(0001) surface of LaF₃, ligand transfer F* + Ga(NMe2)3 → NMe2* + GaF(NMe2)2, which hands NMe2 to a top La atom (originally bonded to 9 F), 1.33 nm² surface cell by r²SCAN+rVV10 → length of the new N-La bond in the product 2.66 Å